DFT results

Crystal; Space group; System; Functional; Result
titanium disilicide; Cmcm; Mo hopping between interstitial positions, axes a < c < b; DFT-r2SCAN; "magnetic moment of Mo at the transition state 0 μ_B; V_rel (saddle point) 27.9 Å³; closest Mo-Si contact in the saddle-point configuration 2.32 Å; closest Mo-Ti contact in the saddle-point configuration 2.63 Å"
copper; Fm-3m; substitutional Mo-Mo pair on Cu sites, separated by 2.37 Å, their lattice sites by 2.53 Å, 4 host atoms adjacent to both, 108-site supercell; DFT-r2SCAN; μ(Mo) 0.00 μ_B
rhodium; Fm-3m; Mo impurity on the (111) surface, unreconstructed stepped (332) surface, 12.3 Å wide terraces, close-packed B steps with triangular microfacets, decorated with one Mo adatom every 8.0 Å along the edge; LDA on rescaled PBEsol geometries; μ(Mo) 0.0 μ_B